DFT results

r2SCANh predicts that neutral Oᵢ in NiTeO₄ (P-1, #2) (36 atoms per supercell) has a calculated largest energy gap near the Fermi level of 2.130 eV, a calculated occupied-unoccupied gap of 2.130 eV, a total spin moment per cell of 0.000 μ_B and a max. atomic spin moment m_s of 1.725 μ_B.
DFT-PBEsol predicts that TaFeGa₅ (P4/mmm, #123) has a calculated bandgap of 0.00 eV.
DFT-HSE06 predicts that a (110)-oriented surface of Ag₇Cu₃ (P4mm, #99) (4.0 Å thick film) (remark: doubtful: it includes the strain energy of another functional's geometry) has a surface energy σ of 0.95 J m⁻².
DFT-r2SCAN predicts that Mg_Zn (site 1 of 3) in Cd₅Zn₃Se₆Te₂ (R3m, #160) (site fraction 1/9) has a calculated largest energy gap near the Fermi level of 0.254 eV and a calculated occupied-unoccupied gap of 0.254 eV.
DFT-r2SCAN predicts that a (10-10)-cut slab of MnNi₅ (~7 Å thick ({11-20} of the parent hexagonal lattice)) has a work function φ of 4.12 eV.
DFT (LDA) gives Co substituting for Rh in Mg3Rh3In (R-3m) (16.7% Co) a density of electronic states g(E) within roughly 0.4 eV on either side of the Fermi level of 0.498 states/eV per atom.
GW (G0W0@r2SCAN) gives Pd_Al in YAP (YAlO₃) (12.5% Pd doping) (remark: doubtful) a calculated largest energy gap near the Fermi level of 2.683 eV.
TM gives the (11-20) surface of AlGeP (P3m1) (3.9 Å film) an electron affinity (EA) of 4.12 eV.
DFT-PBEsol predicts that a (010)-cut slab of K₂N₂Cl (≈8-Å-thick layer, indices in the ordered crystal's lattice basis) has a work function φ of 1.70 eV.
HSEsol predicts that a (10-10)-oriented surface of LaNi₂Ga (P6₃/mmc, #194) (10.8 Å thick film) has a work function φ of 3.47 eV.
MACE-MPA-0 (machine-learned potential) gives a (101)-oriented surface of Y₃RuNi₂ (P4/mmm, #123) (12.7 Å thick film) a surface energy σ of 1.39 J m⁻².
PET-MAD-S 1.6 (machine-learned potential) gives BaSrAg₂Sn₁₂ (I4/mmm, #139) a volume of 30.0 Å^3/atom.
WC gives a (11-20)-cut slab of In₂CoNiSb₂ (t_film ≈ 9 Å, surface ∥ parent {110}_cubic, outermost Co → Cu) a density of electronic states g(E) within roughly 0.2 eV on either side of the Fermi level of 0.376 states/eV per atom.
DFT-HSE06 gives a (001)-oriented surface of Ti₅O₂ (C2/c, #15) (10.7 Å thick film) (remark: doubtful: it includes the strain energy of another functional's geometry) a surface energy σ of 2.22 J m⁻².
DFT-PBEsol predicts that Cu₂GeSTe₂ (Cm, #8) has a density of electronic states g(E) within roughly 0.4 eV on either side of the Fermi level of 0.307 states/eV per atom.
HSEsol predicts that a (001)-oriented surface of monoclinic NaSbS₂ (C2/c, #15) (8.5 Å thick film) has an electron affinity (EA) of 3.81 eV.
DFT-r2SCAN gives TaPO₅ (P4/nmm, #129) a lattice parameter a of 6.453 Å and a c lattice constant of 3.997 Å.
DFT-HSE06 predicts that a (10-10)-oriented surface of Li₂BaMg₂Si₂ (R-3m, #166) (3.9 Å thick film) has a density of electronic states g(E) within roughly 0.2 eV on either side of the Fermi level of 0.208 states/eV per atom.
DFT-r2SCAN predicts that Ba₂MgGa₂As₄ (C2/m, #12) has a calculated bandgap of 0.17 eV.
DFT-HSE06 gives a (110)-oriented surface of In₂GeTe (I-42d, #122) (4.5 Å thick film) a calculated E_g^dir of 1.837 eV.
r2SCAN+D3(BJ)-ATM gives neutral V_Rb in RbSnCl₃ (R-3, #148) (30 atoms per supercell) a total spin moment per cell of 1 μ_B and a max. atomic spin moment m_s of 0.133 μ_B.
r2SCAN+SOC predicts that the (100) surface of Ti5MoCu2 (I4/mmm) (11.1 Å film) has a work function φ of 4.24 eV.
r2SCAN+SOC gives MoAl₄ (P1, #1) a density of electronic states g(E) within roughly 0.4 eV on either side of the Fermi level of 0.336 states/eV per atom.
DFT-HSE06 gives a (100)-oriented surface of RhNiP (P4/nmm, #129) (5.2 Å thick film) (remark: doubtful: it includes the strain energy of another functional's geometry) a surface energy σ of 1.96 J m⁻².